Calculations on CoNi2Si6 [#139] (uniaxially strained by +2% along [100], zero transverse strain) with GFN1-xTB (tight binding) yield an elastic strain energy of 3.023 meV/atom and a uniaxial stress (tension positive) of 3.166 GPa.
With PET-OMat-S (machine-learned potential), we obtain for TaSiC2 [#156] (+2% equibiaxial strain in (0001)) an elastic strain energy of 11.48 meV/atom and an avg. in-plane stress (+ = tension) of 6.953 GPa.
With MACE-MPA-0 (machine-learned potential), we obtain for Hf2TiCN2 [#107] (under biaxial strain of +1% in the (001) plane, other dimensions fixed) an elastic strain energy of 4.683 meV/atom and an avg. in-plane stress (+ = tension) of 6.470 GPa.
With RPBE, we obtain for hexagonal lanthanum oxysulfide (-0.75% equibiaxial strain in (0001)) an elastic strain energy of 1.343 meV/atom and an avg. in-plane stress (+ = tension) of -1.383 GPa.
With PET-OMat-S+D3(BJ) (machine-learned potential), we obtain for ordered W0.25Mo0.75S2 [#187] (under biaxial strain of +2% in the (0001) plane, other dimensions fixed) an elastic strain energy of 11.53 meV/atom and an avg. in-plane stress (+ = tension) of 5.111 GPa.
With SevenNet-l3i5 (machine-learned potential), we obtain for InBNSb [#160] (uniaxial strain ∥ [11-20]: -0.75%) an elastic strain energy of 0.148 meV/atom and a uniaxial stress (tension positive) of -0.357 GPa.
With PW91, we obtain for RbLuSe2 [R-3m] (+6.75% shear strain between [11-20] and [1-100]) an elastic strain energy of 11.43 meV/atom and a shear component of the stress tensor of 1.815 GPa.
Calculations on MgSnN2 [P3m1] (-3% biaxial strain in the (0001) plane, other dimensions held) with WC yield an elastic strain energy of 25.28 meV/atom and an avg. in-plane stress (+ = tension) of -10.05 GPa.
With DFT-PBEsol, we obtain for corundum-type titanium(III) oxide [#167] (+1% equibiaxial strain in (10-10)) an elastic strain energy of 2.158 meV/atom and an avg. in-plane stress (+ = tension) of 3.363 GPa.
With MACE-MPA-0 (machine-learned potential), we obtain for In4SbAs3 [P-43m] (+1.12% shear strain between [110] and [001]) an elastic strain energy of 0.337 meV/atom and a shear component of the stress tensor of 0.309 GPa.
With PET-MAD-S 1.6 (machine-learned potential), we obtain for ordered Hf0.25Zr0.75O2 [#25] (+3% equibiaxial strain in (001)) an elastic strain energy of 34.59 meV/atom and an avg. in-plane stress (+ = tension) of 15.65 GPa.
Calculations on LuFe6Ge3Si3 [#187] (uniaxial strain ∥ [0001]: +2.4%) with DFT-PBEsol (remark: doubtful) yield an elastic strain energy of 6.376 meV/atom.
With GFN1-xTB (tight binding), we obtain for zinc-blende gallium phosphide (+1% equibiaxial strain in (110)) an elastic strain energy of 1.978 meV/atom and an avg. in-plane stress (+ = tension) of 1.407 GPa.
Calculations on Ba3Si4 [#136] (+0.75% equibiaxial strain in (110)) with PET-MAD-S 1.6+D3(BJ) (machine-learned potential) yield an elastic strain energy of 0.834 meV/atom and an avg. in-plane stress (+ = tension) of 0.581 GPa.
With PET-MAD-S 1.6 (machine-learned potential), we obtain for Nb2CuAl [Pmmm] (-1% biaxial strain in the (001) plane) an elastic strain energy of 2.719 meV/atom and an avg. in-plane stress (+ = tension) of -2.566 GPa.
With CHGNet 0.3.0 (machine-learned potential), we obtain for ordered NiGe0.25Si0.75 [#4] (-4.5% equibiaxial strain in (001)) an elastic strain energy of 16.07 meV/atom and an avg. in-plane stress (+ = tension) of -5.268 GPa.
Calculations on Pd4Ni3 [R-3m] (+3% biaxial strain in the (0001) plane) with MACE-MPA-0 (machine-learned potential) yield an elastic strain energy of 20.14 meV/atom and an avg. in-plane stress (+ = tension) of 7.123 GPa.
With MACE-MPA-0 (machine-learned potential), we obtain for VF2 (vanadium(II) fluoride) [#136] (under biaxial strain of +1% in the (001) plane, other dimensions fixed) an elastic strain energy of 1.039 meV/atom and an avg. in-plane stress (+ = tension) of 1.245 GPa.
Calculations on moissanite-6H (silicon carbide) (-1.6% equibiaxial strain in (0001)) with PET-OMAD-S (machine-learned potential) yield an elastic strain energy of 9.766 meV/atom and an avg. in-plane stress (+ = tension) of -9.679 GPa.
Calculations on K2SbNbO6 [#123] (under biaxial strain of -2.4% in the (001) plane, other dimensions fixed) with DFT-PBEsol yield an elastic strain energy of 24.02 meV/atom and an avg. in-plane stress (+ = tension) of -12.76 GPa.
With DFT-PBE, we obtain for ordered Sn0.5Si0.5O2 [#65] (-1.5% equibiaxial strain in (100)) an elastic strain energy of 7.235 meV/atom and an avg. in-plane stress (+ = tension) of -7.753 GPa.
With PET-OMat-S+D3(BJ) (machine-learned potential), we obtain for ordered W0.5Mo0.5S0.5Se1.5 [#8] ([010]–[100] shear strain: +5.4%) an elastic strain energy of 3.394 meV/atom and a shear component of the stress tensor of 1.019 GPa.
Calculations on ordered Hf0.75Ti0.25O2 [#10] (+1% equibiaxial strain in (100)) with SCAN yield an elastic strain energy of 2.287 meV/atom and an avg. in-plane stress (+ = tension) of 3.303 GPa.
With MACE-MPA-0 (machine-learned potential), we obtain for cubic gallium arsenide (uniaxial strain ∥ [111]: +1%) an elastic strain energy of 0.811 meV/atom and a uniaxial stress (tension positive) of 1.096 GPa.